{"compound": "OH-terminated amorphous SiO2 (4.1 OH nm⁻²)", "system": "reaction [C4H10O2Si]H* + Ru(EtCp)2 → [C4H10O2Si]Ru(EtCp)* + EtCpH (Ru(EtCp)2 = bis(ethylcyclopentadienyl)ruthenium) at a full inhibitor layer of butyltrihydroxysilane (bound by Si(nBu)(OH)3 + H* → SiC4H11O2* + H2O; 2.8 per nm²), 1.45 nm² of surface per supercell", "method": "r2SCAN+rVV10", "remark": "one patch of a glass that a learned potential made; the slab has a lower form", "TS bond length of the reacting H–C pair [angstrom]": 1.36, "TS bond length of the reacting Ru–O pair [angstrom]": 2.22, "TS bond length of the reacting O–H pair [angstrom]": 1.23, "smallest of 5 reacting Ru–C interatomic distances at the saddle point [angstrom]": 2.27, "longest of 5 reacting Ru–C distances in the TS geometry [angstrom]": 3.03}
{"compound": "C_Se point defect in unsupported puckered 2D SnSe", "method": "rev-vdW-DF2", "remark": "its spin or shape changed in this method; an unsure charge correction; such values missed their lab check", "charge-state transition level (0/-2) referenced to the VBM [eV]": 0.55, "charge-state transition level (0/-2) under the CBM [eV]": 0.46, "defect level ε(0/-2) with respect to the vacuum level [eV]": -3.98}